Computed values

According to DD-PBE0 on HSE06 geometries, an Al–S defect pair (Al_C–S_C) in diamond (carbon) (charge 0, spin 1/2, about Cs symmetry, nucleus: C with 4 C at 1.51 to 1.58 Å, 2.43 Å from the atom with the most spin, mean of 2 alike) has a ¹³C Fermi contact term a of 26.0 MHz, a dipolar part of the ¹³C hyperfine interaction, (A∥ − A_iso)/2 of -0.78 MHz and a net unpaired spin inside the atomic Voronoi polyhedron of 0.012 electrons.
According to HSE06, a F dopant on an O site (F_O) in wurtzite beryllia (space group P6₃mc) (spin magnetic moments of 0 and 1 μB in charge states +1 and 0, respectively) (remark: one charge is never the lowest (negative U)) has a generalised configuration coordinate offset ΔQ between the +1 and 0 charge states of 2.68 amu^½ Å and a largest atom displacement on changing charge state, +1/0 of 0.52 Å.
At the LAK on r2SCAN geometries level, a Zn atom (bonded to 4 O and 1 H; to 4 O without the defect; 1.93 Å from the defect) at interstitial H (charge -1; as H on metal; nearest metals Zn at 1.9 Å, In at 1.9 Å, Zn at 1.9 Å, Zn at 3.2 Å and Zn at 3.2 Å) in amorphous In-Zn-O with In:Zn = 1:2 (remark: such values missed their lab check; a learned potential made the glass; usually not the lowest form at this charge; includes a lasting rearrangement of the glass; the sign means little, as η is near 1) shows a ⁶⁷Zn C_Q of 31.3 MHz.
At the DD-RSH-CAM level, a Ru dopant on a Ba site (Ru_Ba) in rhombohedral barium titanium oxide shows a minimum Ru–O interatomic distance in charge state 0 of 1.97 Å, a Ru dopant offset from the lattice site at q = 0 of 1.01 Å, a minimum Ru–O interatomic distance in charge state -1 of 2.02 Å, a Ru dopant offset from the lattice site at q = -1 of 1.65 Å, a minimum Ru–O interatomic distance in charge state -3 of 2.06 Å and a Ru dopant offset from the lattice site at q = -3 of 1.81 Å.
At the HSE06 on r2SCAN geometries level, interstitial Zr at the perfect screw dislocation in Si (space group Fd-3m) (Burgers vector 1/2⟨110⟩, line along ⟨110⟩, core structure: glide set, reconstructed with a double period, one defect per 15.4 Å of line) (remark: not checked against measurements) shows a stable q (core site, E_F − E_V = E_g/2) of 0.00 e, a stable q (bulk site, E_F − E_V = E_g/2) of 1 e, a charge transition level ε(+1/0) at the dislocation core, relative to the bulk VBM of 0.42 eV, a bulk defect level (+3/+2) above E_v of 0.01 eV, a bulk defect level (+2/+1) above E_v of 0.16 eV and a bulk defect level (+1/0) above E_v of 0.95 eV.
At the r2SCAN level, an In atom (bonded to 6 O; 3.71 Å from the defect) at an O vacancy with one H 2.4 Å away (charge -1; as H on metal; the missing O was bonded to 2 In, 1 Ga and 1 Zn; the metals nearest to the vacant site are In at 1.5 Å, In at 1.8 Å, Zn at 2.6 Å, Ga at 2.9 Å and Zn at 3.7 Å) in amorphous In-Ga-Zn oxide (In:Ga:Zn = 5:1:3) (remark: not checked against measurements; a learned potential made the glass; it may ionize in a larger cell; metals trap two of the electrons, and in HSE06 such forms are almost never as stable as charge +1; without the cell's charged background, about 0.2 eV higher per unit of positive charge; with the core hole its sign may differ) shows a ΔE_B(In 1s, initial state) with respect to the pristine-film In average of -0.26 eV and an In 1s BE shift (initial state only, same atom, defective minus pristine) of 0.15 eV.
According to HSE06 ΔSCF on r2SCAN+rVV10 geometries, an O atom (bonded to O, and to Si of the surface; one of 2 alike) of intact adsorbed O3 on bare (101̄0)-oriented β-Si₃N₄ surface (surface concentration Γ = 0.76 nm⁻²) (remark: not checked against measurements; a bond of the surface opens; less sure, as electrons probably drifted into a level that the hole pulls down) has an O 1s binding energy minus that of O bonded to O in gaseous O₃ of -3.28 eV.
According to transition-state theory on RPBE with PBEsol's prefactor, a single Co adatom on the Ru(0001) surface whose outermost layer is one-quarter Ag (remark: not checked against measurements; the added element's arrangement is assumed) has a site-to-site jump frequency per path along the easiest direction at 25 °C of 2.8e-05 s⁻¹, a site-to-site jump frequency per path along the easiest direction at 100 °C of 0.080 s⁻¹, a site-to-site jump frequency per path along the easiest direction at 250 °C of 710 s⁻¹ and a site-to-site jump frequency per path along the easiest direction at 400 °C of 110000 s⁻¹.
At the HSE06-D3(BJ)//r2SCAN+rVV10 level, the reaction O-H* + SiMe(NMe2)3 → O-SiMe(NMe2)2* + HNMe2 (first ligand exchange) on hydroxylated α-Al₂O₃(0001) (15.3 bridging OH nm⁻²) (periodic cell with a 1.37 nm² cross section) shows a calculated thin-slab E_g including surface states prior to reaction of 5.60 eV, a slab HOMO energy vs. vacuum before reaction of -6.36 eV, a lowest unoccupied energy level of the starting slab with respect to vacuum of -0.76 eV, a calculated thin-slab band gap including surface states at the transition state of 3.63 eV, a calculated thin-slab E_g including surface states after reaction and desorption of any gaseous byproduct of 4.84 eV and a vacuum-aligned highest occupied eigenvalue of the slab in the final state without any gas-phase product of -5.56 eV.
According to ωB97M-V//ωB97X-D3(BJ), the gas-phase ligand exchange MoHCp(CO)3 + AlCl3 → MoCpCl(CO)3 + AlHCl2 has a κ_Eckart (highest TS, 100 °C) of 1, a κ_Eckart (highest TS, 200 °C) of 1, a κ_Eckart (highest TS, 300 °C) of 1 and a κ_Eckart (highest TS, 400 °C) of 1.
At the optB86b-vdW level, a bilayer of GaSe-type Ga2SeTe (Se-Ga-Ga-Te from the bottom) in AbbA BccB stacking (atomic planes listed from the bottom, A/B/C for anions and a/b/c for cations) (remark: not checked against measurements) shows a valence band edge E_v relative to the vacuum above the top surface of -4.974 eV and an E_CBM − E_vac (top side) of -4.081 eV.
At the r2SCAN level, a Bi dopant on a Ga site (Bi_Ga) in zinc-blende gallium(III) arsenide (charge +2, atom: Bi with 4 As at 2.69 to 2.70 Å, part of the defect) shows a ground-state partial charge on bismuth from Bader analysis of 0.57 e.
At the PBEsol ΔSCF on r2SCAN geometries level, a Pd dopant on a Ti site (Pd_Ti) in rutile titania (space group P4₂/mnm) (charge 0, atom: Ti with 6 O at 1.94 to 1.98 Å, 3.6 Å from the defect) (remark: such values missed their lab check, which had only other elements) shows a Ti 2p core-level binding energy shift from the defect-free crystal of -0.05 eV.
According to LDA on r2SCAN+rVV10 geometries, an MFM capacitor at V = 0 (film: Pca21 Hf₀.₅Zr₀.₅O₂ (111), both electrodes: Ru (0001)) (6 cation planes thick, ordered alloy, hcp Ru strained to fit the film, abrupt single-domain model, polarization counted from cubic fluorite, with Sn in place of all the outermost cations at its top interface, at the top electrode) (remark: the same calculation in r2SCAN+rVV10 missed its lab check; includes any change in the interface's bonding) has an n-type SBH difference between polarization states (away from minus toward the electrode) of 0.28 eV.
According to HSE06 on r2SCAN geometries, a Ga atom (bonded to 4 O; 3.44 Å from the defect) at an O vacancy with one H 3.4 Å away (charge +1; as H on metal; the missing O was bonded to 2 Ga and 1 Zn; the metals nearest to the vacant site are Ga at 1.7 Å, Ga at 2.0 Å, Zn at 2.1 Å, Ga at 3.3 Å and Zn at 3.4 Å) in amorphous Ga-Zn-O with Ga:Zn = 2:1 (remark: such values missed their lab check; a learned potential made the glass) has a ⁷¹Ga quadrupolar coupling constant C_Q of 15.6 MHz.
According to HSE06, a P–Y defect pair (P_Si–Y_Hf) in zircon-type hafnium orthosilicate (charge +1, spin 1/2, about Cs symmetry, nucleus: P with 4 O at 1.53 to 1.54 Å, part of the defect, 5.28 Å from the atom with the most spin) has a net unpaired spin inside the atomic Voronoi polyhedron of 0.000 electrons.